Simulation summary

formula, symmetry, system, theory, remark, result
reaction Mo(CH2CHCH2)Cp(CO)2* + H* → Mo(CH2CHCH2)(CO)2* + CpH* on Mo(110) precovered with 11.4 H per nm², -, A = 1.75 nm², optB88-vdW//rev-vdW-DF2, "the same calculation in rev-vdW-DF2 missed its lab check on clean surfaces' barriers; an adsorbed state may be short-lived; the barrier may be too high, as the path starts above the reactants' lowest state; only an estimate, as no saddle converged", Ea relative to separately adsorbed reactants 2.79 eV
"Ru(EtCp)2 adsorbed on fluorinated bixbyite Y2O3(111), with 3.1 bridging F per nm²", -, "intact molecule, surface coverage 0.52 nm^-2", rev-vdW-DF2//r2SCAN+rVV10, not checked against measurements, adsorbate binding energy Eb (more negative = stronger binding) -1.10 eV
hexagonal molybdenum monocarbide, P-6m2, "F_i defect, another low-energy configuration, substitutional F on the C sublattice with the ejected C left off-lattice, F with 6 Mo and 3 C neighbors and 0.43 Å from the closest C site of the perfect crystal", r²SCAN, "rough, from a coarse k-mesh", relaxation volume 7.6 Å³
t-phase HfO2 (space group P42/nmc) with 3.12 cation% Mg and 6.25 cation% Nb, -, "zero pressure, one Hf29Nb2MgO64 SQS", r2SCAN+rVV10, -, mean Bader net atomic charge on niobium 2.85 e; mean Bader net atomic charge on hafnium 2.74 e; mean Bader net atomic charge on magnesium 1.77 e; mean Bader net atomic charge on oxygen -1.36 e
reaction of [Au(C2H3N3)(H2O)]⁺ with C2H3N3 in water to give [Au(C2H3N3)2]⁺ and H2O, -, "ligand, in any protonation state: 1,2,4-triazole", ωB97M-V/SMD//B3LYP-D4 with 12 explicit outer waters plus a DLPNO-CCSD(T) correction found without them, the same calculation in ωB97M-V/SMD missed its lab check; the method's mean absolute error on like measurements is 2.3 log units, base-10 logarithm of the binding constant K at 25 °C 8.2
diamond cubic silicon, Fd-3m, "N_Si-S_Si complex, spin-polarized, total moment 0 μB at charge state +1 and 1 μB at charge state 0", HSE, depends on the cell's size; such energies were too low in their lab check, "photon energy of vertical emission on electron capture at charge +1, if radiative 0.06 eV; Franck-Condon photoionization energy for electron release from charge 0 0.09 eV; Eem for hole capture at q = 0 (vertical, if radiative) 1.05 eV; vertical photoionization energy for hole emission from charge state +1 1.08 eV"
bare α-Al2O3(1-102) slab, -, "ordered monolayer of the amine C8H19N (R-NH2 → RNH2*, R = octyl), 2.74 molecules/nm², 2 per cell", BEEF-vdW on rev-vdW-DF2 geometries, not checked against measurements, monolayer formation energy per molecule from the uncoated substrate and the vapor (negative values favorable) -1.87 eV
interstitial H near the Al2O3/As-terminated GaAs(001) interface, -, "2.4 Å into the GaAs from interface 2, the lower As-terminated (001) face of GaAs against Al2O3, bonded to 1 As at charge +1, bonded to 1 Ga at charge -1", HSE, one site in one model; shallow levels aren't counted; its depth differs with its charge, lowest-energy charge state with the Fermi level at the GaAs valence band edge 1 e; equilibrium charge state with EF at the conduction band edge of GaAs -1 e
gas-phase dissociative ionization e⁻ + Ge(NH2)(dmamp) → Ge(dmamp)⁺ + NH2 + 2 e⁻, -, dmamp: 1-dimethylamino-2-methyl-2-propoxo, B2GP-PLYP-D3(BJ)//ωB97X-D3(BJ), not checked against measurements, 0 K thermochemical threshold energy 8.56 eV
t-phase HfO2 (space group P42/nmc) with 3.12 cation% Sc and 3.12 cation% P, -, "zero pressure, one Hf30ScPO64 SQS", r2SCAN+rVV10, "the cell is held, and may deform if free", ⟨Z*⟩ of Sc 3.98 e; ⟨Z*⟩ of Hf 5.25 e; ⟨Z*⟩ of P 4.09 e; ⟨Z*⟩ of O -2.59 e
the gas-phase protolysis Rh(CH2CHCH2)3 + CH3C(O)OH → Rh(CH2CHCH2)2(CH3C(O)O) + CH3CHCH2, -, -, r2SCAN-D4//ωB97X-D3(BJ), "the same calculation in ωB97M-V missed its lab check on activation energies; part of the path wasn't followed, so the barrier may be higher", ΔH‡(298 K) relative to separated reactants on the singlet surface 40.5 kJ mol⁻¹
otherwise clean AlAs(110), -, "reaction H* + H* → H2(g) (recombinative desorption) at two top atoms that face each other across a trough (Al-H and As-H), 1.36 nm² cell", HSE06-D3(BJ)//r2SCAN+rVV10, "its k-points omit Γ, so the gap may be too wide", "theoretical thin-slab band gap including surface states before the reaction 2.13 eV; vacuum-referenced highest occupied level of the unreacted slab -5.89 eV; slab LUMO energy relative to vacuum before the reaction step -3.75 eV; theoretical band gap of the thin slab at the transition state (surface states included) 2.09 eV; theoretical HOMO–LUMO gap of the thin slab after reaction (including surface states, any gaseous by-product removed) 2.20 eV; highest occupied orbital energy E_HOMO of the reacted slab (vacuum level at zero, any gaseous product desorbed) -6.00 eV"